Within r²SCAN+U, Mn6SbO12 [R-3, rhombohedral] is found to have an EFG V_zz (Sb) of 2.06 ×10²¹ V/m², a η_Q(Sb) of 0.00, a size of the Sb NMR quadrupolar coupling C_Q of 27.1 MHz and a highest pure quadrupole resonance frequency of antimony of 8.13 MHz.

FeNiSi [Pnma] was studied in r2SCAN, where its rigidity modulus equals 85.4 GPa, its elastic modulus equals 220 GPa, its Poisson's ratio ν equals 0.29, its density ρ equals 6.93 g/cc, its bulk modulus (K) equals 168 GPa and its universal elastic anisotropy (A_U) equals 0.88.